Calculated properties

[G0W0 from r2SCAN + r2SCAN relaxation energies] B-Nb2O5 (#15), Au interstitial defect (remark: a lower state may be missing; spin-orbit coupling matters here, and is left out; less sure for a partly filled d or f shell; the host's gap is unsure; not converged with the cell's size; not checked against measurements): trap level E_t − E_v (1+/3+) = 1.63 eV
[DFT (r2SCAN)] wurtzite AlN (P63mc), Ge on Al's site next to Ti on Al's site, in its lowest form at each charge (remark: the pair may not be bound; its two charges lie on unlike sites or axes; not checked against measurements): trap level E_t − E_v (1+/2+) = 2.57 eV, pressure coefficient of the (+2/+1) transition level relative to the valence band maximum = 7 meV/GPa, d[E_C − ε(+2/+1)]/dP = 35 meV/GPa
[r2SCAN with HSE06 band edges] zinc-blende GaP (F-43m), Pd on Ga's site (remark: less sure for a partly filled d or f shell): trap level E_t − E_v (1−/0) = 0.78 eV, trap depth E_c − E_t (1−/0) = 1.48 eV, trap level E_t − E_v (2−/1−) = 1.54 eV, trap depth E_c − E_t (2−/1−) = 0.72 eV
[r2SCAN+rVV10 with HSE06 band edges + a hydrogenic model with r2SCAN's band mass] BiSbTe3 (#10), Li interstitial defect, an ordered alloy (remark: an unsure finite-size correction; a lower state may be missing; spin-orbit coupling matters here, and is left out; this method missed its lab check): trap level E_t − E_v (0/1+) = 0.60 eV, trap depth E_c − E_t (0/1+) = 0.00 eV
[HISS] diamond-cubic Ge, O interstitial defect paired with a Ge vacancy, net spin 1 μB at charge -1 and 0 μB at charge -2 (remark: this method missed its lab check): trap level E_t − E_v (2−/1−) = 0.78 eV, trap depth E_c − E_t (2−/1−) = 0.28 eV
[hybrid DFT (HSE06)] cubic BAs, Sc atom occupying a B lattice site (remark: less sure for a partly filled d or f shell): trap level E_t − E_v (0/1+) = 0.18 eV, trap depth E_c − E_t (0/1+) = 1.65 eV
[hybrid DFT (HSE06)] wurtzite GaN (#186), Sc atom occupying a Ga lattice site paired with a B atom occupying a Ga lattice site, in its lowest form at each charge (remark: not checked against measurements): trap level E_t − E_v (0/1+) = 0.43 eV, pressure coefficient of the (+1/0) transition level relative to the valence band maximum = -46 meV/GPa, d[E_C − ε(+1/0)]/dP = 84 meV/GPa
[DFT (r2SCAN)] C (#227), Co substitutional, net spin 2 μB at charge -1 and 3 μB at charge -2 (remark: this method missed its lab check): trap level E_t − E_v (2−/1−) = 4.15 eV, trap depth E_c − E_t (2−/1−) = 0.21 eV